Simulation summary

compound	system	theory	remark	result
bilayer of MoSiGeN4 (N-Ge-N-Mo-N-Si-N from the bottom) on MoSiGeN4 (N-Si-N-Mo-N-Ge-N from the bottom) sliding from AbBcBbA BaAcAaB to AbBcBbA CbBaBbC stacking	stacking notation starts at the bottom, capitals mark anions	r2SCAN+rVV10	not checked against measurements	peak interlayer shear stress (out of AbBcBbA BaAcAaB stacking) 1137 MPa
antiparallel (AP) bilayer with MgCl₂ above ZrS₂ in the sliding transition from initial AbC AcB to final AbC BaC stacking	stacking notation starts at the bottom, capitals mark anions, common in-plane lattice imposed on the layers	LDA	not checked against measurements	peak shear stress τ_max, sliding from the AbC AcB stacking 321 MPa
parallel bilayer of CdI2-type ZnBr2 sliding from AbC AbC to AbC BcA stacking	stacking notation starts at the bottom, capitals mark anions	r2SCAN+rVV10	not checked against measurements; rough, as the fitted sliding curve is poor; the shear stress is rough	max. interlayer shear stress τ_max leaving AbC AbC stacking order 216 MPa
antiparallel SnS₂ bilayer undergoing an interlayer translation from the AbC AcB to the AbC BaC registry	with +2% biaxial strain applied, stacking notation starts at the bottom, capitals mark anions	optB86b-vdW	not checked against measurements	critical shear stress for interlayer sliding 424 MPa
bilayer of GaSe-type Ga2SSe (S-Ga-Ga-Se from the bottom) on H-MoTe2 sliding from AbA BaaB to AbA CbbC stacking	stacking notation starts at the bottom, capitals mark anions, common in-plane lattice imposed on the layers	r2SCAN+rVV10	not checked against measurements; the shear stress is rough	peak interlayer shear stress (out of AbA BaaB stacking) 372 MPa
an antiparallel bilayer of boron phosphide on MoS2 sliding from AbA Ba to AbA Cb stacking	sites lettered from the bottom, anions in capitals, strained to a common lattice	optB86b-vdW	not checked against measurements	peak interlayer shear stress (out of AbA Cb stacking) 601 MPa
stack of two identically oriented WS₂ monolayers gliding from the AbA BcB to the AbA CaC arrangement	vertical pressure P_z = 2 GPa, site labels in bottom-up order, uppercase anions	rev-vdW-DF2	not checked against measurements	critical shear stress for interlayer sliding 856 MPa